Crystal; Space group; Case; Theory; Theoretical E_gap [eV]
C4H9NO4Se; Pc; (001) biaxial strain, ε = +1.6%; HSE06+D3(BJ); 5.11